First-principles data

Formula & Symmetry & System & Theory & Remark & Result \\
\hline
Fe$_{2}$Mo$_{3}$O$_{12}$ & Pbcn & - & r²SCAN+U+rVV10, with HSE06's ε∞ & - & highest vibration at Γ, with the longitudinal shift 1007 cm⁻¹; static birefringence 0.173 \\
AlTi2O5 & C2/m & (20-3) surface & r²SCAN & - & surface energy 0.86 J/m² \\
CoCuAl$_{3}$ & P3m1 & spin-orbit: if heavy & phonons alone in r²SCAN, at 300 K & - & phonon-limited resistivity at 300 K 6.63 μΩ cm; mean free path of electrons at 300 K in r2SCAN, with any correction for spin-orbit coupling 25.4 nm \\
RbAuS$_{3}$ & C2/c & - & r²SCAN+rVV10 & - & lattice thermal conductivity in its best direction at 300 K by the Boltzmann equation in r2SCAN 0.99 W/(m K) \\
LaIrGeSi$_{2}$ & I4mm & - & Ziman's formula (on r²SCAN's electron-phonon coupling, with PBEsol's spin-orbit correction) & - & rise of the phonon-limited resistivity with temperature at 300 K in r2SCAN, with any correction for spin-orbit coupling 0.377 % per K \\
MgO & Fm$\bar{3}$m & wavelength: 355, thickness: 2000, diameter: 80, bias: 5, gap: G0W0, bands: semilocal & a photodiode's simulation (drift-diffusion, with G0W0's gap and AMSET on r²SCAN's bands) & for evenly absorbed light, since the calculation absorbs none & photodiode bandwidth 2.65 GHz; saturation current density 676.7 A/cm² \\
MgZn2Se3 & Cc & - & r²SCAN & - & formation energy -1.05 eV per atom \\
TiGe$_{2}$O$_{6}$ & P4$_{2}$/mnm & - & r²SCAN+U & - & volume 9.7 Å³ per atom \\